DFT results

Calculations on trigonal C2GeSi2Sn [P3m1, #156] with SevenNet-0 (machine-learned potential) (remark: without LO-TO splitting) yield a highest phonon wavenumber at q = 0 (without LO–TO splitting) of 829 cm⁻¹.
Calculations on hexagonal C12InLi [P6/mmm, #191] with DFT (PBEsol) (remark: without LO-TO splitting) yield a highest phonon wavenumber at q = 0 (without LO–TO splitting) of 1428 cm⁻¹.